First-principles data

In the lab, Nb2O5 (phase not stated) shows a band gap of 3.4 eV (n-type).
Q: What does HSE06 give for M-Nb2O5 (under uniaxial strain of -1% in the [110] direction)?
A: The calculated band gap is 2.89 eV.

Q: What does PBEsol give for YbCoIn2 (Cmcm)?
A: The volume is 20.0 Å³ per atom.

Task: estimate the r2SCAN-L result for Pb3CdSe4 (P4/mmm, no. 123).
Answer: calculated smallest direct gap 0.634 eV

Task: estimate the PBEsol result for triple perovskite Ba3NiNb2O9 (remark: doubtful).
Answer: mean electron mass 0.99 electron masses